PBEsol run on La2NiZn3 [Pmm2], Ga substituting for Zn (next to 1 Ni and 2 Zn), 1 in 12 finished: energy of substitution = -0.54 eV
r2SCAN run on rhombohedral LaCuO3, Cl substituting for O, on 1 of 24 sublattice sites finished: density of states within about 0.4 eV of the Fermi energy = 0.264 states/eV per atom
optB86b-vdW run on TiMoSe4 [C2/m], sheet, 2 layers finished: density of states within about 0.2 eV of the Fermi energy = 0.626 states/eV per atom
PBEsol run on body-centered cubic Ta, substitutional Mg impurity, on 1 of 32 sublattice sites finished: energy of substitution = 1.22 eV